Computed values

Formula & Symmetry & System & Theory & Remark & Result \\
\hline
dried amorphous SiO2 substrate with exposed, strained silicon sites and 1.4 × 10¹⁴ free OH groups per cm² & - & F atom (bonded to Si of the surface) of reacted WF6 (split into F5W (on O) and F (on Si)), adsorbed at an areal density of 0.69/nm² & HSE06 ΔSCF on r²SCAN+rVV10 geometries & not checked against measurements; one small patch, and a learned potential made the glass; the surface is metastable, as it has a lower form; other products may be lower & core-level F 1s binding-energy shift (relative to F bonded to W in gaseous WF6) -0.85 eV \\
the gas-phase dissociative ionization e⁻ + Te(CF3)Cl → TeCl + CF3⁺ + 2 e⁻ & - & - & r²SCAN-D4//ωB97X-D3(BJ) & not checked against measurements & thermochemical threshold energy at 0 K 11.05 eV \\
clean (0001) facet of Ru & - & reaction RuCp2 → C10H9Ru* + H* (by C-H scission; RuCp2 = bis(cyclopentadienyl)ruthenium) at a full inhibitor layer of pyridine (bound by pyridine → pyridine*; 2.5 per nm²), less one molecule per cell,, 1.57 nm² periodic slab model & optB88-vdW//r²SCAN+rVV10 & not checked against measurements; from a constrained structure, not a true saddle & transition-state energy (relative to the separated reactants) -0.48 eV; activation barrier (from the adsorbed state) 0.15 eV; shift of the transition-state energy by the inhibitor (inhibited less uninhibited surface, each at its best site) 1.08 eV \\
amorphous HfO2 surface with an OH density of 6.7 nm⁻² & - & reaction O-H* + Hf(MeCp)2Me2 → O-Hf(MeCp)2Me* + CH4 (Hf(MeCp)2Me2 = dimethylbis(methylcyclopentadienyl)hafnium) at a full inhibitor layer of (dimethylamino)trimethylsilane (bound by SiMe3(NMe2) + H* → SiC3H9* + C2H7N; 2.5 per nm²), 1.19 nm² supercell, gas pressure 10 Pa & transition-state theory on rev-vdW-DF2//r²SCAN+rVV10 & not checked against measurements; a surface atom is drawn up, over an unknown barrier; an unconfirmed saddle; one patch of a glass that a learned potential made; with estimated vibrations & Arrhenius activation energy of the reaction from the adsorbed state (250 °C) 2.27 eV; log10 of the rate constant of the reaction from the adsorbed state in s⁻¹ (250 °C) -10.6; log10 of the reverse rate constant in s⁻¹ (250 °C) -15.3; log10 of the reaction probability per collision (250 °C) -23.7 \\
amorphous-phase InGaZnO4 & - & O atom (bonded to 1 In and 2 Ga; 2.88 Å from the defect) at an O vacancy holding two H (charge 0; as two H on metals; the missing O was bonded to 3 In and 1 Ga; nearest metals Ga at 1.7 Å, In at 2.1 Å, In at 2.3 Å, In at 2.6 Å and Zn at 3.4 Å) & DFT-r2SCAN & not checked against measurements; a learned potential made the glass; with the core hole its sign may differ & initial-state O 1s binding-energy shift (relative to its element's mean in the defect-free film) 0.31 eV; initial-state O 1s binding-energy shift (relative to the same atom without the defect) 0.06 eV \\
P42/nmc-phase Hf0.5Zr0.5O2 with 6.25% Al and 3.12% Si cation substitution, compensated by vacancies on 1.56% of the O sites & - & fully relaxed, single Zr15Hf14Al2SiO63 SQS & r²SCAN+rVV10 & the tetragonal cell is distorted, and is tetragonal only on average & volume per cation site 33.14 Å³ \\
alpha-Ti & P63/mmc, no. 194 & Ti-vacancy-assisted migration of Ti-site Sn, path: the lowest for long-range travel within one plane & RPBE & - & migration barrier 0.60 eV \\
7.6×10²⁰ cm⁻³ Bi-doped SiC (polytype 3C, F-43m, C-site dopant fraction 1.56%) & - & neutral dopants in a periodic supercell, undoped r2SCAN lattice parameters, without SOC & DFT-r2SCAN & not checked against measurements; the valence band edge is ill-defined & calculated mean energy of the impurity band in the gap (above the valence band edge) 0.38 eV; calculated bottom of the impurity band in the gap (above the valence band edge) 0.19 eV; calculated top of the impurity band in the gap (above the valence band edge) 0.55 eV; filling of the impurity band in the gap 100 %; share on Bi of the impurity band in the gap 26 %; share on Bi's neighbors of the impurity band in the gap 13 % \\
CHC* → CH* + C* on Mo(111) & - & - & optB88-vdW//rev-vdW-DF2 & not checked against measurements & reaction energy (each species adsorbed separately) 0.41 eV \\
otherwise hydrogen-covered silicon (001)-(2×1) surface & - & reaction SnH3* → SnH* + H2(g) (elimination from an adsorbed fragment; the group's H leaves with one of its own H atoms) at the two atoms of one dimer (Si-SnH3 and Si-H), 2.36 nm² simulation cell & r²SCAN+rVV10 & the surface rearranged as it relaxed & H-H distance at the transition state (a bond that the reaction forms) 1.21 Å; Sn-H distance at the transition state (a bond that the reaction breaks, shorter of two) 1.87 Å; Sn-H distance at the transition state (a bond that the reaction breaks, longer of two) 1.96 Å; lower bound on the transition state's imaginary frequency 1094 cm-1 \\
Ga vacancy near the interface of Al2O3 on GaN(0001) & - & 3.4 Å deep in GaN from interface 1, the Ga-polar (0001) face of GaN in contact with Al2O3, 4-fold N coordinated & DFT-HSE06 & one site in one model; this method missed its lab check & isotropic N-14 hyperfine coupling of the atom with the most spin (charge state -1) 19.1 MHz \\
isolated neutral Sb–Lu atom pair & - & ΔE = E_pair − ΣE_atom, lowest electronic state identified & scalar-relativistic MP2 & not checked against measurements & interaction energy (1.1 Å apart) 179.4 eV; interaction energy (1.2 Å apart) 118.9 eV; interaction energy (1.3 Å apart) 78.75 eV; interaction energy (1.4 Å apart) 51.81 eV; interaction energy (1.5 Å apart) 33.98 eV; interaction energy (1.6 Å apart) 22.14 eV \\